Simulation summary

Compound; Case; Functional; Remark; Result
polar orthorhombic (Pca21) ZrO2 with Al on 6.25% of the cation sites and H on 3.12% of the anion sites; stress-free, one quasi-random Zr30Al2O62H2 cell, uniform polarization reversal with the polar and spacer layers swapping roles; r2SCAN; not checked against measurements; "switching barrier 37.0 meV per formula unit; energy of the reversed state relative to the start, with the dopants left in place 30.1 meV per formula unit; spontaneous polarization (half the charge switched along c) 43.3 μC/cm²"
breaking of the In-N bond in a cluster model of InN, InF2(H2O)-NHIn(OH)2(H2O), on reaction with HCl in the aqueous phase; extra explicit H2O: 3, etchant: 1 mol/L, preassociated, pathway: metal binds incoming ligand first; B3LYP-D4/C-PCM; "this method missed its lab check; the metal has fewer neighbors than in many solids, so may react far more easily than its film; the metal may hold too few waters; ωB97M-V's barriers on metals are below measured ones; forms with a further bridge, which can be much lower, were left out"; Gibbs energy rise at 25 °C (between the two points that set ωB97M-V's barrier) 73.1 kJ/mol
octafluorocyclobutane adsorbed on bare GaAs(110); coverage 0.74 per nm², intact; RPBE-D3//r2SCAN+rVV10; the same calculation in r2SCAN+rVV10 missed its lab check; adsorption energy (negative if bound) -0.19 eV
CaTiO3/CaZrO3 superlattice (perovskite structure, (111) orientation); alternating slabs of 1 and 1 cation planes, no applied stress, P21/c, pseudocubic basis (a ≤ b ≤ c); PBEsol; the same calculation in PBEsol on the r2SCAN+rVV10 structure missed its lab check; "optical permittivity along a 5.34; optical permittivity along b 5.39; optical permittivity along c 5.39"